At the r²SCAN level, orthorhombic Sr₂TiSnO₆ in Amm2 (remark: doubtful) shows an effective mass of electrons of 1.41 m0.

According to GGA-PBEsol, monoclinic RuCo₂NiSi₈ in Cm has a ΔHf of -0.49 eV per atom.

At the Stillinger-Weber (force field) level, monoclinic Cd₃Zn₃STe₅ in Cm (-1% biaxial strain in the (001) plane) shows a volume per atom of 29.0 A^3/atom.

At the PET-OMat-S (machine-learned potential) level, cubic Y₃InC in Pm-3m (-1.2% biaxial strain in the (110) plane) shows a lowest Γ-point phonon frequency excluding acoustic modes (imaginary reported as negative) of 95.70 cm^-1.